DFT results

Within r2SCAN ΔSCF on r2SCAN+rVV10 geometries, a surface Pd atom (bonded to H and 9 Pd; level with the adsorbate-free surface's top heavy atom; one of 2 alike) beside reacted B2H6 (split into B2H5 (on Pd) and H (on Pd)) on pristine Pd(111) (coverage = 0.95/nm2) (remark: its lab check passed, but had no case like this; other products may be lower) is found to have a Pd 3d5/2 core-level binding energy relative to EF (calibrated against one experimental peak) of 335.13 eV, an EB(Pd 3d5/2) − EB(substrate Pd 3d5/2) of 0.04 eV, an initial-state Pd 3d5/2 chemical shift referenced to the substrate signal of -0.26 eV and a relaxation contribution to the Pd 3d5/2 chemical shift with respect to the substrate peak of 0.30 eV.